First-principles data

We ran r2SCAN on Ca5Te3O14 [#64] and found that its elastic constant C11 is 230 GPa, its elastic constant C12 is 85.7 GPa, its elastic constant C13 is 79.1 GPa, its elastic constant C22 is 233 GPa, its elastic constant C23 is 83.3 GPa and its elastic constant C33 is 200 GPa.